First-principles data

MgZnIn4S8 (space group F-43m) by HSE06 hybrid DFT (remark: doubtful: it includes the strain energy of another functional's geometry) -> energy of mixing ΔE_mix (reference states: MgIn2S4 and ZnIn2S4, both in space group Fd-3m) 1.554 meV/atom